[PBEsol] Pt2AgB [P21/m] (remark: doubtful: it relaxed to a cell whose proportions differ from the given one's by over 8%): atomic volume = 13.5 A^3/atom
[r²SCAN+D3(BJ)] SnSiAs2S2 [P1]: atomic volume = 25.2 A^3/atom
[PET-OMat-S (machine-learned potential)] ZnAgMn [P4/nmm, tetragonal]: atomic volume = 14.7 A^3/atom
[MACE-MPA-0 (machine-learned potential)] CoV₈ [I4/mmm, tetragonal]: atomic volume = 13.0 A^3/atom
[rev-vdW-DF2] Sn₂As₂STe₄ [C2/m, monoclinic]: atomic volume = 28.2 A^3/atom
[PET-OMat-S (machine-learned potential)] PtAg4 [I4/m]: atomic volume = 17.2 A^3/atom
[MACE-MPA-0 (machine-learned potential)] Ga₈Au₅AgSr₂ [I4mm, tetragonal]: atomic volume = 21.5 A^3/atom
[GFN1-xTB (tight binding)] Al₅As₄Sb [Imm2, orthorhombic]: atomic volume = 22.3 A^3/atom
[SevenNet-0 (machine-learned potential)] FeRhS4 [P21/c]: atomic volume = 14.6 A^3/atom
[PBEsol] KCl2 [P-1]: atomic volume = 31.3 A^3/atom
[SevenNet-0 (machine-learned potential)] SnAu₂Gd₂ [P4/mbm, tetragonal]: atomic volume = 24.6 A^3/atom
[PBEsol] Co₃Ti₂Sc [P4/mmm, tetragonal]: atomic volume = 13.4 A^3/atom
[r²SCAN+SOC] Sn₄La₄Zn₃Mg [C2/m, monoclinic]: atomic volume = 27.1 A^3/atom
[PBEsol] Nb₂TaSc₃C₆ [C2/m, monoclinic]: atomic volume = 11.5 A^3/atom
[MACE-MPA-0 (machine-learned potential)] In₅Cu₃Ni₂ [Cm, monoclinic]: atomic volume = 17.3 A^3/atom
[r²SCAN] copper(II) metavanadate (CuV₂O₆) [P1̄, triclinic]: atomic volume = 12.3 A^3/atom